## Ga2Al3As5 (space group Imm2, orthorhombic), (100) facet, film thickness 4.1 Å
DFT-LDA results
remark: doubtful: it includes the strain energy of another functional's geometry
surface energy: 0.71 J/m²

## GaAlP2 (space group P3m1, trigonal), (11-20) facet, film thickness 7.8 Å
DFT (r2SCAN) results
remark: doubtful: it includes the strain energy of another functional's geometry
surface energy: 0.86 J/m²

## Si3C (space group R3m, rhombohedral), (11-20) facet, film thickness 9.9 Å
DFT (PBEsol) results
surface energy: 0.98 J/m²

## cotunnite-type CaH2, (010) facet, film thickness 3.6 Å
DFT (PBEsol) results
remark: doubtful: it includes the strain energy of another functional's geometry
surface energy: 0.63 J/m²

## beta-Ge3N4 (space group P63/m), (0001) surface, 7.8 Å film
PET-OMAD-S+D3(BJ) (machine-learned potential) results
surface energy: 2.41 J/m²

## PdNi3GeSi (space group P21/m), (010) surface, 5.6 Å film
DFT-LDA results
surface energy: 2.31 J/m²

## Si4CGe3 (space group Cm, monoclinic), (010) facet, film thickness 5.5 Å
r2SCAN+D3(BJ)-ATM results
remark: doubtful: it includes the strain energy of another functional's geometry
surface energy: 1.22 J/m²

## LiAg2Cd (space group P4/mmm, tetragonal), (110) facet, film thickness 9.1 Å
PBE+D3(BJ) results
remark: doubtful: it includes the strain energy of another functional's geometry
surface energy: 1.11 J/m²

## LaCu2Si2 (space group I4/mmm), (100) surface, 6.2 Å film
DFT (PBE) results
surface energy: 1.44 J/m²

## wurtzite ZnS (space group P6_3mc, hexagonal), (10-10) facet, film thickness 13.1 Å
PET-OMAD-S (machine-learned potential) results
surface energy: 0.46 J/m²

## CoNiGeSi (space group P2_1, monoclinic), (001) facet, film thickness 13.6 Å
PET-OMat-S (machine-learned potential) results
surface energy: 1.23 J/m²

## CdBiO2Br (space group P21/m), (010) surface, 6.3 Å film
DFT (PBEsol) results
surface energy: 0.50 J/m²